Computed values

FrOs2O6 (Fd-3m) by DFT (r2SCAN) → mean Bader basin volume V$_{Bader}$ of Fr 36.4 Å³, mean Bader basin volume V$_{Bader}$ of Os 10.2 Å³, mean Bader basin volume V$_{Bader}$ of O 12.5 Å³
AlCuLa$_{2}$ (Imm2) by DFT (r2SCAN) → mean Bader basin volume V$_{Bader}$ of La 25.6 Å³, mean Bader basin volume V$_{Bader}$ of Cu 24.7 Å³, mean Bader basin volume V$_{Bader}$ of Al 22.9 Å³
V2Rh3Ge (Cmmm) by DFT (r2SCAN) → mean Bader basin volume V$_{Bader}$ of V 9.9 Å³, mean Bader basin volume V$_{Bader}$ of Rh 16.6 Å³, mean Bader basin volume V$_{Bader}$ of Ge 12.6 Å³
K2PuZrS4 (P2/m) by DFT (r2SCAN) → mean Bader basin volume V$_{Bader}$ of K 20.8 Å³, mean Bader basin volume V$_{Bader}$ of Pu 20.9 Å³, mean Bader basin volume V$_{Bader}$ of Zr 14.0 Å³, mean Bader basin volume V$_{Bader}$ of S 30.9 Å³
SnIn$_{3}$Sc$_{4}$ (Pmma) by DFT (r2SCAN) → mean Bader basin volume V$_{Bader}$ of Sc 14.1 Å³, mean Bader basin volume V$_{Bader}$ of In 30.1 Å³, mean Bader basin volume V$_{Bader}$ of Sn 32.3 Å³
NbMnSr$_{2}$O$_{6}$ (I4/m) by r2SCAN+U → mean Bader basin volume V$_{Bader}$ of Sr 15.8 Å³, mean Bader basin volume V$_{Bader}$ of Mn 7.6 Å³, mean Bader basin volume V$_{Bader}$ of Nb 8.7 Å³, mean Bader basin volume V$_{Bader}$ of O 12.9 Å³
Fe$_{2}$MoGe$_{3}$ (Pmc2$_{1}$) by DFT (r2SCAN) → mean Bader basin volume V$_{Bader}$ of Mo 15.4 Å³, mean Bader basin volume V$_{Bader}$ of Fe 12.0 Å³, mean Bader basin volume V$_{Bader}$ of Ge 16.0 Å³
ZnCuMg$_{2}$ (Cmcm) by DFT (r2SCAN) → mean Bader basin volume V$_{Bader}$ of Mg 6.8 Å³, mean Bader basin volume V$_{Bader}$ of Cu 22.0 Å³, mean Bader basin volume V$_{Bader}$ of Zn 30.9 Å³
RhRb$_{7}$O$_{6}$ (Ibam) by DFT (r2SCAN) → mean Bader basin volume V$_{Bader}$ of Rb 27.3 Å³, mean Bader basin volume V$_{Bader}$ of Rh 18.3 Å³, mean Bader basin volume V$_{Bader}$ of O 18.8 Å³
CuHfGe (I4/mmm) by DFT (r2SCAN) → mean Bader basin volume V$_{Bader}$ of Hf 14.7 Å³, mean Bader basin volume V$_{Bader}$ of Cu 13.0 Å³, mean Bader basin volume V$_{Bader}$ of Ge 20.0 Å³
C$_{12}$H$_{24}$Cl$_{2}$CuMn$_{2}$N$_{4}$O$_{8}$ (P$\bar{1}$) by r2SCAN+rVV10 → mean Bader basin volume V$_{Bader}$ of Cl 32.6 Å³
Au$_{8}$Pd$_{4}$Sr (I4/mmm) by DFT (r2SCAN) → mean Bader basin volume V$_{Bader}$ of Sr 17.4 Å³, mean Bader basin volume V$_{Bader}$ of Pd 15.8 Å³, mean Bader basin volume V$_{Bader}$ of Au 19.8 Å³
ZnAg$_{2}$Y$_{3}$ (P4/mmm) by DFT (r2SCAN) → mean Bader basin volume V$_{Bader}$ of Y 17.4 Å³, mean Bader basin volume V$_{Bader}$ of Ag 30.3 Å³, mean Bader basin volume V$_{Bader}$ of Zn 27.6 Å³
CaB2O(OH)6·2H2O (P-1) by r2SCAN+rVV10 → mean Bader basin volume V$_{Bader}$ of Ca 11.8 Å³, mean Bader basin volume V$_{Bader}$ of H 1.7 Å³, mean Bader basin volume V$_{Bader}$ of B 1.2 Å³, mean Bader basin volume V$_{Bader}$ of O 15.4 Å³
orthorhombic Sb$_{2}$Se$_{3}$ by r2SCAN+rVV10 → mean Bader basin volume V$_{Bader}$ of Sb 26.5 Å³, mean Bader basin volume V$_{Bader}$ of Se 32.1 Å³
Ir$_{8}$Y$_{3}$Ca (R3m) by DFT (r2SCAN) → mean Bader basin volume V$_{Bader}$ of Ca 11.9 Å³, mean Bader basin volume V$_{Bader}$ of Y 14.0 Å³, mean Bader basin volume V$_{Bader}$ of Ir 20.0 Å³
Au$_{4}$ZrSc$_{5}$ (P4/mmm) by DFT (r2SCAN) → mean Bader basin volume V$_{Bader}$ of Sc 11.8 Å³, mean Bader basin volume V$_{Bader}$ of Zr 31.4 Å³, mean Bader basin volume V$_{Bader}$ of Au 28.1 Å³
FeMg$_{14}$Sb (P$\bar{6}$m2) by DFT (r2SCAN) → mean Bader basin volume V$_{Bader}$ of Mg 12.9 Å³, mean Bader basin volume V$_{Bader}$ of Fe 54.9 Å³, mean Bader basin volume V$_{Bader}$ of Sb 50.0 Å³
Pt$_{14}$RhSb (Cmmm) by DFT (r2SCAN) → mean Bader basin volume V$_{Bader}$ of Rh 14.2 Å³, mean Bader basin volume V$_{Bader}$ of Pt 15.9 Å³, mean Bader basin volume V$_{Bader}$ of Sb 14.5 Å³
Rb2K3NpO6 (C2/m) by DFT (r2SCAN) → mean Bader basin volume V$_{Bader}$ of Rb 25.3 Å³, mean Bader basin volume V$_{Bader}$ of K 21.2 Å³, mean Bader basin volume V$_{Bader}$ of Np 13.4 Å³, mean Bader basin volume V$_{Bader}$ of O 17.2 Å³
HfNi6Ga (P4/mmm) by DFT (r2SCAN) → mean Bader basin volume V$_{Bader}$ of Hf 11.8 Å³, mean Bader basin volume V$_{Bader}$ of Ni 11.9 Å³, mean Bader basin volume V$_{Bader}$ of Ga 11.1 Å³
ZnCeGeH (P3m1) by DFT (r2SCAN) → mean Bader basin volume V$_{Bader}$ of Ce 21.0 Å³, mean Bader basin volume V$_{Bader}$ of Zn 14.6 Å³, mean Bader basin volume V$_{Bader}$ of Ge 25.5 Å³, mean Bader basin volume V$_{Bader}$ of H 6.8 Å³
C8H14CaN4O8S2 (P-1) by r2SCAN+rVV10 → mean Bader basin volume V$_{Bader}$ of Ca 12.1 Å³, mean Bader basin volume V$_{Bader}$ of C 7.6 Å³, mean Bader basin volume V$_{Bader}$ of O 16.7 Å³, mean Bader basin volume V$_{Bader}$ of N 13.4 Å³, mean Bader basin volume V$_{Bader}$ of H 2.7 Å³, mean Bader basin volume V$_{Bader}$ of S 28.7 Å³
Pt$_{6}$MnZr (P4/mmm) by DFT (r2SCAN) → mean Bader basin volume V$_{Bader}$ of Zr 11.2 Å³, mean Bader basin volume V$_{Bader}$ of Mn 9.9 Å³, mean Bader basin volume V$_{Bader}$ of Pt 17.3 Å³
NiCs$_{2}$AtO$_{6}$ (C2/m) by r2SCAN+U → mean Bader basin volume V$_{Bader}$ of Cs 36.0 Å³, mean Bader basin volume V$_{Bader}$ of Ni 8.3 Å³, mean Bader basin volume V$_{Bader}$ of At 12.1 Å³, mean Bader basin volume V$_{Bader}$ of O 16.9 Å³
C$_{8}$H$_{16}$MnN$_{6}$O$_{8}$ (P2$_{1}$/c) by r2SCAN+rVV10 → mean Bader basin volume V$_{Bader}$ of Mn 10.0 Å³, mean Bader basin volume V$_{Bader}$ of C 8.8 Å³, mean Bader basin volume V$_{Bader}$ of O 17.8 Å³, mean Bader basin volume V$_{Bader}$ of N 19.4 Å³, mean Bader basin volume V$_{Bader}$ of H 2.0 Å³
Ga$_{3}$Pt$_{4}$TaCa$_{2}$ (P$\bar{4}$m2) by DFT (r2SCAN) → mean Bader basin volume V$_{Bader}$ of Ca 13.4 Å³, mean Bader basin volume V$_{Bader}$ of Ta 16.1 Å³, mean Bader basin volume V$_{Bader}$ of Pt 25.3 Å³, mean Bader basin volume V$_{Bader}$ of Ga 14.9 Å³
BiLaS (P4/nmm) by r2SCAN+rVV10 → mean Bader basin volume V$_{Bader}$ of La 22.2 Å³, mean Bader basin volume V$_{Bader}$ of Bi 31.5 Å³, mean Bader basin volume V$_{Bader}$ of S 29.5 Å³
Sc3MnCu2 (P4/mmm) by DFT (r2SCAN) → mean Bader basin volume V$_{Bader}$ of Sc 12.0 Å³, mean Bader basin volume V$_{Bader}$ of Mn 25.1 Å³, mean Bader basin volume V$_{Bader}$ of Cu 22.7 Å³
avogadrite (KBF$_{4}$) (Pnma) by DFT (r2SCAN) → mean Bader basin volume V$_{Bader}$ of K 18.7 Å³, mean Bader basin volume V$_{Bader}$ of B 1.0 Å³, mean Bader basin volume V$_{Bader}$ of F 15.1 Å³
monazite-type CaSeO$_{4}$ by DFT (r2SCAN) → mean Bader basin volume V$_{Bader}$ of Ca 12.0 Å³, mean Bader basin volume V$_{Bader}$ of Se 7.9 Å³, mean Bader basin volume V$_{Bader}$ of O 14.7 Å³
PdGeS$_{3}$ (Cmc2$_{1}$) by r2SCAN+rVV10 → mean Bader basin volume V$_{Bader}$ of Pd 17.4 Å³, mean Bader basin volume V$_{Bader}$ of Ge 13.3 Å³, mean Bader basin volume V$_{Bader}$ of S 25.5 Å³